Calculated properties

Within optB88-vdW//rev-vdW-DF2, the reaction Ir(CH2CHCHCH2)(Cp)* → Ir(CH2CHCHCH2)* + (Cp)* on Ir(111) precovered with 7.4 O per nm² (1.61 nm² of surface per periodic cell) (remark: the same calculation in rev-vdW-DF2 missed its lab check on clean surfaces' barriers; any barrier to entering the layer is left out; DFT didn't follow the whole path) is found to have a transition-state energy relative to the gas-phase reactant of -0.19 eV.
Within optB88-vdW//rev-vdW-DF2, the reaction N2H4* → 2 NH2* on Ru(0001) precovered with 1.3 hfac per nm² (1.59 nm² cell, hfac: hexafluoroacetylacetonate) (remark: the same calculation in rev-vdW-DF2 missed its lab check on clean surfaces' barriers; any barrier to entering the layer is left out) is found to have a transition-state energy relative to the gas-phase reactant of -1.93 eV.
Within rev-vdW-DF2, the reaction Rh(C2H4)2(acac)* → Rh(C2H4)(acac)* + C2H4* on Rh(111) precovered with 5.7 NH per nm² (1.57 nm² cell, acac: acetylacetonate) (remark: this method missed its lab check on clean surfaces' barriers; the barrier may be far too high, as the path may not begin at the reactant's lowest pose; any barrier to entering the layer is left out; DFT didn't follow the whole path) is found to have a transition-state energy relative to the gas-phase reactant of 0.10 eV.
the reaction CH3CH2OH* → CH3CHOH* + H* on Mo(110) precovered with 2.3 acac per nm² (1.75 nm² cell, acac: acetylacetonate) was studied in r2SCAN+rVV10//rev-vdW-DF2 (remark: the same calculation in rev-vdW-DF2 missed its lab check on clean surfaces' barriers; the layer has a lower arrangement that the search missed; any barrier to entering the layer is left out), where its transition-state energy relative to the gas-phase reactant equals -0.08 eV.
the reaction Cu(hfac)(cod)* → Cu(cyclo[CH2CH2CHCHCH2CHCHCH])(hfac)* + H* on Al-terminated θ-CuAl2(001) precovered with 1.6 hfac per nm² (1.83 nm² cell, cod: 1,5-cyclooctadiene, hfac: hexafluoroacetylacetonate) was studied in rev-vdW-DF2 (remark: this method missed its lab check on clean surfaces' barriers; the barrier may be far too high, as the path may not begin at the reactant's lowest pose; the surface itself rearranges; the layer rearranges into a higher form than its reference, and a lower one may exist; the barrier may be too low, as DFT didn't follow the whole path), where its transition-state energy relative to the gas-phase reactant equals -0.58 eV.